DFT-LDA gives Sc4O (Cmce, orthorhombic) a DOS near E_F (about ±0.2 eV) of 1.671 states/eV per atom.